At the LDA level, Fe4PtPd (F-43m) (+1% uniaxial strain along [001]) shows a net spin moment of 1.60 μB/atom. According to PET-MAD-S 1.6+D3(BJ) (machine-learned potential), BaYSe2F (P4/mmm) has a cell volume per atom of 27.0 A^3/atom. According to r²SCAN, Ir7Ni (Fm-3m) (+3% uniaxial strain along [110]) has a DOS near EF (about ±0.2 eV) of 0.837 states/eV per atom, an electron spin polarization in an energy window around EF of -10.00 % and a highest spin magnetic moment among all atomic sites of 1.101 Bohr magnetons. At the GGA-PBEsol level, Cs3RbBr4 (Im-3m) (remark: without LO-TO splitting) shows a highest Γ-point phonon frequency of 87 cm-1. At the optPBE-vdW level, Pb3Cd2Se5 (R-3m) (+2% uniaxial strain along [11-20]) shows a calculated smallest direct gap of 0.543 eV. According to HSE06, LaSc3As4Se4 (Pm) (+0.75% biaxial strain in the (010) plane) has a calculated band gap Eg of 0.36 eV. At the r²SCANh level, BaSP2O8 (C2/m) shows a calculated band gap Eg of 3.53 eV. According to GGA-PBEsol, Ba2IrNiZn6 (R-3m) (-1% uniaxial strain along [1-100]) has a cell volume per atom of 20.9 A^3/atom. According to rev-vdW-DF2, molybdenum diselenide (P21/m) (remark: doubtful: the average over energy may be far from the value at the Fermi level itself, and can even change the other way) has a DOS near EF (about ±0.2 eV) of 0.244 states/eV per atom. According to GGA-PBEsol, Cu6TaVTe8 (P-4m2) (+2% biaxial strain in the (110) plane) has a cell volume per atom of 25.5 A^3/atom. At the GGA-PBEsol level, Mn6Cu2In (Immm) (remark: not the ground state; doubtful) shows a B0 of 214 GPa. At the MACE-MPA-0 (machine-learned potential) level, Fe14CoPd (I4/mmm) shows an elastic stiffness constant C44 of 120.5 GPa, a Hill-averaged Poisson ratio of 0.300, a polycrystalline longitudinal sound velocity of 6.139 km s⁻¹, a S-wave velocity of the polycrystalline material of 3.280 km s⁻¹ and a Debye temperature from elastic constants of 475.0 K.